- Sr3SiO4S [Pnma]: r²SCAN mean atomic volume 19 Å3/atom
- Tb3AsSe3 [#221]: HSE06 (remark: 4f levels left out) calculated min. direct gap 0.67 eV, calculated band-gap energy (incl. SOC) 0.61 eV
- Zr8Rh4PdCu3Sn8 [#81]: r²SCAN total magnetic moment per atom 0.0 Bohr magnetons per atom
- BiNb3O9 [#11], (10-1) face: HSE06, as a correction to r2SCAN (remark: about 0.7 eV more on a face of like energy; the crystal distorts in a learned potential) electron affinity χ calculated with HSE06 3.66 eV, IP (HSE06, most stable facet) 7.08 eV
- Ni7Be5 [P-3m1]: r²SCAN incompressibility 203 GPa
- Ti8Ta17W7 [#225]: r²SCAN calculated density 14.22 g/cm^3, energy above the lowest-energy combination of other phases 61 meV per atom, cohesive energy (E_coh) 7.13 eV/atom, density of states at the Fermi energy 1.20 per eV per atom
- Pb3O4 [P42/mbc], (100) surface: r²SCAN γ_surf 0.3 J m⁻²
- Cs4RbBiNbO3 [#36]: r2SCAN+rVV10 calculated energy band gap 0.0 eV